DFT results

With r2SCAN, we obtain for BaPbHf2O6 (P4/mmm) (-1.6% biaxial strain in the (001) plane) a hole effective mass (harmonic mean over directions) of 0.550 m_0, an energy difference ΔE with respect to the unstrained lattice of 9.307 meV per atom and an average in-plane normal stress (+ tensile, − compressive) of -6.730 GPa.

With PBEsol+D3(BJ), we obtain for an isolated sheet of ZnH$_2$O$_2$ (remark: doubtful) a hole effective mass (harmonic mean over directions) of 1.311 m_0.

With LDA, we obtain for an isolated sheet of HfSn$_3$S$_8$ a hole effective mass (harmonic mean over directions) of 0.347 m_0.

Calculations on ScGa$_2$AlN$_4$ (Cm) with PBE yield a hole effective mass (harmonic mean over directions) of 1.721 m_0.

With AM05, we obtain for Mg$_4$HfTiO$_8$ (P222$_1$) (remark: doubtful) a hole effective mass (harmonic mean over directions) of 1.327 m_0.

With revTPSS, we obtain for a sheet of GaS (remark: doubtful) a hole effective mass (harmonic mean over directions) of 3.175 m_0.

With PBE, we obtain for Zn$_2$SeTe (P3m1) a hole effective mass (harmonic mean over directions) of 0.197 m_0.

Calculations on MgZn2Se3 (Imm2) with WC yield a hole effective mass (harmonic mean over directions) of 0.310 m_0.